Computed values

With r2SCAN meta-GGA, we obtain for HgNp(PO4)2 (C2/m, monoclinic) an effective electron mass at 2° to the a direction of 9.8 m_e and an electron effective mass me* along the b direction of 21 m_e.